DFT results

compound, system, method, remark, ionization energy from the bulk VBM averaged over both surfaces [eV]
"substrate-free HfO2 film 8 cation layers thick, cut parallel to the (011) plane of the monoclinic P21/c crystal", 1 × 3 O removed and 1 × 2 N added per 37 Å² of each surface, r2SCAN+rVV10, the same calculation in HSE06 missed its lab check; the k-mesh can miss a band edge, 5.34